Computed values

According to perturbation theory (r2SCAN), In2Te2S (space group Imm2) has a clamped-ion permittivity ε$_∞$ used for AMSET transport calculations of 7.8.

According to perturbation theory (r2SCAN), BiZn$_2$VO$_6$ (space group #2) has a clamped-ion permittivity ε$_∞$ used for AMSET transport calculations of 4.6.